Q: What does RPBE on r2SCAN+rVV10 geometries give for ferroelectric orthorhombic (Pca2_1) Hf0.5Zr0.5O2(001) sandwiched between short-circuited Si-terminated CoSi2(001) electrodes (8 cation planes thick, ordered alloy, fluorite-type CoSi2 strained to fit the film, abrupt single-domain model, polarization counted from cubic fluorite, with 1/2 F added for each outermost cation at its top interface, polarized away from the top interface) (remark: not checked against measurements; the electrode is strained by up to 5.1%; an electrode reconstructed; includes any change in the interface's reconstruction)?
A: The energy change from the stoichiometric interface (relative to F2 at 0 K, uncorrected) is -3.61 eV per F added.

Q: What does PBEsol with a finer k-mesh on r2SCAN+rVV10 geometries give for a Pca2_1 Hf0.5Zr0.5O2(111) ferroelectric capacitor with Rh(111) electrodes under short-circuit boundary conditions (6 cation planes thick, ordered alloy, fcc Rh strained to fit the film, abrupt single-domain model, polarization counted from cubic fluorite, with 1/2 F added for each outermost cation at its top interface, polarized away from the top interface) (remark: not checked against measurements; includes any change in the interface's reconstruction)?
A: The energy change from the stoichiometric interface (relative to F2 at 0 K, uncorrected) is -2.85 eV per F added.

Task: estimate the PBEsol on r2SCAN+rVV10 geometries result for a short-circuited Pt(111)/wurtzite AlN(0001)/Pt(111) capacitor (8 cation planes thick, fcc Pt strained to fit the film, single domain, with 1/3 F added for each outermost cation at its top interface, polarized toward the top interface) (remark: not checked against measurements; an electrode reconstructed; an electrode reconstructed in the reference capacitor; includes any change in the interface's reconstruction).
Answer: energy change from the stoichiometric interface (relative to F2 at 0 K, uncorrected) -1.75 eV per F added